Calculated properties

r²SCAN+rVV10 predicts that BeAg2Cl4 [I-42m] has an atomic volume of 24.5 Å3/atom.